* InMg₃Pd₂ (space group P4/mmm): DFT-r2SCAN resistivity times mean free path along worst axis 12.0 ×10⁻¹⁶ Ω m²
* MnNa₂Se₂ (space group Ibam): r2SCAN+rVV10 electron mass (along a) 0.38 m_e, electron mass (along c) 0.56 m_e, electron mass (along b) 0.83 m_e